At the hybrid DFT (HSE06) level, LaO2 (space group C2/m) shows a calculated band-gap energy of 5.4 eV.